First-principles data

Crystal  System  Method  Remark  Result
second intermediate in the aqueous cleavage of the Si-F bond of Si(OSiH3)3-F (a cluster model of fluorinated SiO2) by water (helped by H3PO4)  3 further explicit waters, etchant at 1 mol/L, associative path; at this point: adduct  B3LYP-D4/C-PCM  a structure keeps a stray imaginary mode  interatomic distance r(Si-F) for the bond to the departing group 1.751 Å
intermediate in the aqueous cleavage of the Si-F bond of SiH2(SiH3)-F (a cluster model of silicon after a halogen's etch) by OH⁻  3 further explicit waters, etchant at 1 mol/L, associative path; at this point: adduct  B3LYP-D4/C-PCM  -  interatomic distance r(Si-F) for the bond to the departing group 1.868 Å; Si–O distance to the incoming group 1.808 Å; bond angle between the newly attached and departing groups 175 °
the first transition state in the aqueous cleavage of the Si-F bond of Si(OSiH3)(OH)2-F (a cluster model of fluorinated SiO2) by water  3 further explicit waters, in pure water, associative path; at this point: Si-O forms  B3LYP-D4/C-PCM  -  interatomic distance r(Si-F) for the bond to the departing group 1.656 Å; modulus of the imaginary frequency ωi 123 cm^-1; incipient Si–O bond length 2.223 Å; attack angle relative to the bond to the leaving group 178 °
formation of SiF₃ and HF from SiF₄ and a free H atom via gas-phase abstraction  -  ωB97X-D3(BJ)  -  d(Si-F) for the reacting bond of reactant 1 1.57 Å; Si–F Mayer bond order in the first reactant (reacting bond) 1.20; first reactant's Hirshfeld charge on silicon 0.69 e
saddle point for the gas-phase WF₆ + SiH(CH₃)₃ → WHF₅ + SiF(CH₃)₃ ligand-exchange reaction  singlet path  ωB97X-D3(BJ)  -  d(Si–F) of the forming bond 1.96 Å; Mayer bond order between the bond-forming Si and F atoms 0.43
second transition state in the aqueous cleavage of the Si-F bond of Si(OSiH3)(OH)2-F (a cluster model of fluorinated SiO2) by water (helped by HF)  3 further explicit waters, etchant at 1 mol/L, associative path; at this point: Si-F breaks and H transfer  B3LYP-D4/C-PCM  -  interatomic distance r(Si-F) for the bond to the departing group 2.169 Å; modulus of the imaginary frequency ωi 143 cm^-1
the first intermediate in the aqueous cleavage of the Si-F bond of Si(OH)F2-F by water (helped by HF)  3 further explicit waters, etchant at 1 mol/L, associative path; at this point: adduct  B3LYP-D4/C-PCM  -  interatomic distance r(Si-F) for the bond to the departing group 1.626 Å
SiF₄ + SiCl₂ → SiCl₂FSiF₃ (insertion, gas phase)  -  ωB97X-D3(BJ)  -  d(Si-F) for the reacting bond of reactant 1 1.57 Å; Si–F Mayer bond order in the first reactant (reacting bond) 1.20; first reactant's Hirshfeld charge on silicon 0.69 e
product complex of the vapor-phase ligand redistribution ZrF₄ + SiH₂Cl₂ → ZrClF₃ + SiH₂ClF  singlet  ωB97X-D3(BJ)  -  r(Si–F) for the bond made in the reaction 1.64 Å; silicon-fluorine bond order from Mayer analysis for the bond that the reaction forms 0.89
product complex of the vapor-phase ligand redistribution RuF₅ + Si₂H₆ → RuHF₄ + SiH₃SiH₂F  quartet  ωB97X-D3(BJ)  -  r(Si–F) for the bond made in the reaction 1.64 Å; silicon-fluorine bond order from Mayer analysis for the bond that the reaction forms 0.93
second transition state in the aqueous cleavage of the Si-F bond of Si(SiH3)3-F (a cluster model of silicon after a halogen's etch) by OH⁻  6 further explicit waters, etchant at 1 mol/L, associative path; at this point: Si-F breaks  B3LYP-D4/C-PCM  -  interatomic distance r(Si-F) for the bond to the departing group 2.158 Å; modulus of the imaginary frequency ωi 92 cm^-1
transition state for HF + SiH(NH₂)₃ → H₂ + SiF(NH₂)₃ in the gas phase  singlet path; second reactant: a molecular model of a hydride on nitride; surface modeled: silicon nitride  ωB97X-D3(BJ)  -  d(Si–F) of the forming bond 2.05 Å; Mayer bond order between the bond-forming Si and F atoms 0.45
second transition state in the aqueous cleavage of the Si-F bond of Si(SiH3)3-F (a cluster model of silicon after a halogen's etch) by H3PO4  3 further explicit waters, etchant at 1 mol/L, associative path; at this point: Si-F breaks and H transfer  B3LYP-D4/C-PCM  -  interatomic distance r(Si-F) for the bond to the departing group 2.224 Å; modulus of the imaginary frequency ωi 92 cm^-1
precomplex for the vapor-phase addition of MoOF₄ to cyclic OSiH₂OSiH₂ forming MoO(OSiH₂OSiH₂F)F₃  singlet; second reactant: a molecular model of a siloxane ring of two Si; surface modeled: silica  ωB97X-D3(BJ)  -  r(Si–F) for the bond made in the reaction 2.90 Å; silicon-fluorine bond order from Mayer analysis for the bond that the reaction forms 0.03
the second transition state in the aqueous cleavage of the Si-F bond of Si(OH)3-F by HO2⁻ (keeping its O-O bond)  3 further explicit waters, etchant at 1 mol/L, associative path; at this point: Si-F breaks  B3LYP-D4/C-PCM  -  interatomic distance r(Si-F) for the bond to the departing group 2.260 Å; modulus of the imaginary frequency ωi 190 cm^-1
saddle point for the gas-phase SiF₄ + Si₂H₆ → SiHF₃ + SiH₃SiH₂F ligand-exchange reaction  singlet path  ωB97X-D3(BJ)  -  r(Si–F) for the bond being broken 1.78 Å; Mayer bond index of the breaking Si···F bond 0.69; r(Si–H) for the bond being broken 1.69 Å; Mayer bond index of the breaking Si···H bond 0.44; d(Si–H) of the forming bond 1.60 Å; Mayer bond order between the bond-forming Si and H atoms 0.52
gaseous SiF3(OH)⁺  doublet, cation of: trifluoro(hydroxy)silane  ωB97X-D3(BJ)  -  Si–F distance (center to ligand) 1.542 Å; Si–O separation 1.839 Å; smallest angle between two Si–F bonds at the same Si atom 116 °; θ_max(F–Si–F) 117 °; smallest F–Si–O bond angle 97 °; maximum F–Si–O valence angle 103 °
first transition state in the aqueous cleavage of the Si-F bond of Si(SiH3)3-F (a cluster model of silicon after a halogen's etch) by OH⁻  6 further explicit waters, etchant at 1 mol/L, associative path; at this point: Si-O forms and H transfer  B3LYP-D4/C-PCM  -  interatomic distance r(Si-F) for the bond to the departing group 1.735 Å; modulus of the imaginary frequency ωi 500 cm^-1; incipient Si–O bond length 2.198 Å; attack angle relative to the bond to the leaving group 179 °
gas-phase ligand-exchange intermediate (reactants SiF₄ + AlH(CH₃)₂, products SiHF₃ + Al(CH₃)₂F)  singlet, with both the old and the new bonds  ωB97X-D3(BJ)  -  length of the Si–F bond that is cleaved in the reaction 1.72 Å; bond order (Mayer) of the Si–F bond broken on going from reactants to products 0.72; length of the Al–H bond that is cleaved in the reaction 1.71 Å; bond order (Mayer) of the Al–H bond broken on going from reactants to products 0.49; r(Si–H) for the bond made in the reaction 1.67 Å; silicon-hydrogen bond order from Mayer analysis for the bond that the reaction forms 0.48
second transition state in the aqueous cleavage of the Si-F bond of Si(OH)3-F by water (helped by F⁻)  3 further explicit waters, etchant at 1 mol/L, associative path; at this point: H transfer  B3LYP-D4/C-PCM  the vibrations don't confirm a saddle  interatomic distance r(Si-F) for the bond to the departing group 1.720 Å; modulus of the imaginary frequency ωi 27 cm^-1
first intermediate in the aqueous cleavage of the Si-F bond of Si(OSiH3)2(OH)-F (a cluster model of fluorinated SiO2) by water  3 further explicit waters, in pure water, associative path; at this point: adduct  B3LYP-D4/C-PCM  -  interatomic distance r(Si-F) for the bond to the departing group 1.719 Å
pre-reactive complex in the gas-phase reaction of MoO₂Br₂ with SiF(OSiH₃)₃ to give MoO(OSi(OSiH₃)₃)Br₂F  singlet; second reactant: a molecular model of a fluoride; surface modeled: silica  ωB97X-D3(BJ)  -  length of the Si–F bond that is cleaved in the reaction 1.58 Å; bond order (Mayer) of the Si–F bond broken on going from reactants to products 1.22; r(Mo–F) for the bond made in the reaction 3.87 Å; molybdenum-fluorine bond order from Mayer analysis for the bond that the reaction forms 0.00; r(Si–O) for the bond made in the reaction 2.96 Å; silicon-oxygen bond order from Mayer analysis for the bond that the reaction forms 0.00
second transition state in the aqueous cleavage of the Si-F bond of SiH3-F by OH⁻  3 further explicit waters, etchant at 1 mol/L, associative path; at this point: Si-F breaks  B3LYP-D4/C-PCM  -  interatomic distance r(Si-F) for the bond to the departing group 2.222 Å; modulus of the imaginary frequency ωi 93 cm^-1
gas-phase abstraction reaction of SiF₄ with SiH₃ to give SiF₃ and SiH₃F  -  ωB97X-D3(BJ)  -  length of the newly formed Si–F bond in the second product 1.61 Å; BO_Mayer(Si–F) of the new bond in product 2 1.06; Hirshfeld partial charge q(Si) in the second product 0.43 e